DFT results

Formula & Symmetry & Theory & Result \\
\hline
CaIrGa3Al & Pmma & r2SCAN & N_3d(EF) of Ca in states/(eV·Ca atom) 0.17; N_5d(EF) of Ir in states/(eV·Ir atom) 0.20; N_4s(EF) of Ga in states/(eV·Ga atom) 0.017; N_4p(EF) of Ga in states/(eV·Ga atom) 0.21; N_3p(EF) of Al in states/(eV·Al atom) 0.11 \\
ScAg3Zn4 & P4/mmm & r2SCAN & N_3d(EF) of Sc in states/(eV·Sc atom) 1.26; N_4d(EF) of Ag in states/(eV·Ag atom) 0.045; N_3d(EF) of Zn in states/(eV·Zn atom) 0.007 \\
Ta2Cr4Al3C3 & C2/c & r2SCAN & N_5d(EF) of Ta in states/(eV·Ta atom) 0.29; N_3d(EF) of Cr in states/(eV·Cr atom) 0.57; N_3p(EF) of Al in states/(eV·Al atom) 0.059; N_2p(EF) of C in states/(eV·C atom) 0.034 \\
Os2AgO2Br6 & Cm & r2SCAN+rVV10 & N_4d(EF) of Ag in states/(eV·Ag atom) 0.19; N_5d(EF) of Os in states/(eV·Os atom) 1.10; N_2p(EF) of O in states/(eV·O atom) 0.23; N_4p(EF) of Br in states/(eV·Br atom) 0.41 \\
Cu4NiSc5 & P4/mmm & r2SCAN & N_3d(EF) of Sc in states/(eV·Sc atom) 0.71; N_3d(EF) of Ni in states/(eV·Ni atom) 0.42; N_3d(EF) of Cu in states/(eV·Cu atom) 0.10 \\
Sn2Ga3IrY3 & P-62m & r2SCAN & N_4d(EF) of Y in states/(eV·Y atom) 0.40; N_5d(EF) of Ir in states/(eV·Ir atom) 0.15; N_4s(EF) of Ga in states/(eV·Ga atom) 0.015; N_4p(EF) of Ga in states/(eV·Ga atom) 0.11; N_5s(EF) of Sn in states/(eV·Sn atom) 0.009; N_5p(EF) of Sn in states/(eV·Sn atom) 0.086 \\
Ca3GaAl3 & C2/m & r2SCAN & N_3d(EF) of Ca in states/(eV·Ca atom) 0.41; N_4s(EF) of Ga in states/(eV·Ga atom) 0.019; N_4p(EF) of Ga in states/(eV·Ga atom) 0.29; N_3p(EF) of Al in states/(eV·Al atom) 0.59 \\
SnSrSb & P4/nmm & r2SCAN+rVV10 & N_4d(EF) of Sr in states/(eV·Sr atom) 0.15; N_5s(EF) of Sn in states/(eV·Sn atom) 0.051; N_5p(EF) of Sn in states/(eV·Sn atom) 0.37; N_5s(EF) of Sb in states/(eV·Sb atom) 0.004; N_5p(EF) of Sb in states/(eV·Sb atom) 0.36 \\
Au5Pt & C2/m & r2SCAN & N_5d(EF) of Pt in states/(eV·Pt atom) 0.46; N_5d(EF) of Au in states/(eV·Au atom) 0.099 \\
Cu4Pd3Ti4 & Immm & r2SCAN & N_3d(EF) of Ti in states/(eV·Ti atom) 1.15; N_4d(EF) of Pd in states/(eV·Pd atom) 0.24; N_3d(EF) of Cu in states/(eV·Cu atom) 0.080 \\
Pt9Fe2Nb & P4/mmm & r2SCAN & N_4d(EF) of Nb in states/(eV·Nb atom) 0.29; N_3d(EF) of Fe in states/(eV·Fe atom) 0.64; N_5d(EF) of Pt in states/(eV·Pt atom) 0.48 \\
AgYAs2 & I4/mmm & r2SCAN & N_4d(EF) of Y in states/(eV·Y atom) 0.11; N_4d(EF) of Ag in states/(eV·Ag atom) 0.043; N_4s(EF) of As in states/(eV·As atom) 0.020; N_4p(EF) of As in states/(eV·As atom) 0.28 \\
InAu5Cu4 & P4/mmm & r2SCAN & N_3d(EF) of Cu in states/(eV·Cu atom) 0.11; N_5d(EF) of Au in states/(eV·Au atom) 0.078; N_5s(EF) of In in states/(eV·In atom) 0.16; N_5p(EF) of In in states/(eV·In atom) 0.28 \\
Mn2PaSi2C & P4/mmm & r2SCAN & N_6d(EF) of Pa in states/(eV·Pa atom) 0.27; N_5f(EF) of Pa in states/(eV·Pa atom) 1.28; N_3d(EF) of Mn in states/(eV·Mn atom) 0.68; N_3p(EF) of Si in states/(eV·Si atom) 0.16; N_2p(EF) of C in states/(eV·C atom) 0.10 \\
Sn14Ni3La6 & Pmm2 & r2SCAN & N_5d(EF) of La in states/(eV·La atom) 0.41; N_4f(EF) of La in states/(eV·La atom) 0.096; N_3d(EF) of Ni in states/(eV·Ni atom) 0.37; N_5s(EF) of Sn in states/(eV·Sn atom) 0.048; N_5p(EF) of Sn in states/(eV·Sn atom) 0.26 \\
ZnBaP2 & I4/mmm & r2SCAN & N_5d(EF) of Ba in states/(eV·Ba atom) 0.17; N_3d(EF) of Zn in states/(eV·Zn atom) 0.001; N_3p(EF) of P in states/(eV·P atom) 0.20 \\